At the WC level, GaZr₃C in Cmcm, #63 (remark: doubtful: it includes the strain energy of another functional's geometry) shows a ΔHf of -0.76 eV/atom.